Calculations on a neutral vacant cobalt site (next to 4 Al and 4 Ti) in tetragonal AlCo3Ti2 (space group P4/mmm) (24-atom cell) with GGA-PBEsol yield a density of states N(E) averaged over approximately EF ± 0.4 eV of 0.860 states/eV per atom, an electron spin polarization in an energy window around EF of 13.11 %, a net magnetic moment of the simulation cell (spin only) of 4.333 μ_B and a max. atomic spin moment ms of 0.801 μ_B.

With HSE, we obtain for a neutral vacant cobalt site (next to 4 Co, 4 Ru and 4 W) in tetragonal Co3Ru3TiW (space group P4mm) (32-atom cell) a density of states N(E) averaged over approximately EF ± 0.4 eV of 0.683 states/eV per atom.